Simulation summary

compound	space group	case	theory	remark	result
RuCo3Si4	No. 146	+2% (0001) biaxial strain, out-of-plane dimension fixed	DFT-PBE	-	magnetic moment 0.12 μ_B/atom
In3GaNAs3	No. 25	-	PET-OMAD-S (machine-learned potential)	-	Debye temperature from elastic wave velocities 265.0 K
GaAlAs2	No. 156	+2.4% (0001) biaxial strain	GFN1-xTB (tight binding)	-	E(ε) − E(0) 10.21 meV atom⁻¹; ⟨σ∥⟩ (tension positive) 2.755 GPa
YGa2	No. 191	ε_[0001] = +1.5%, uniaxial	DFT-PBEsol	doubtful: two programs disagree under PBEsol	uniaxial tensile stress (negative in compression) 1.506 GPa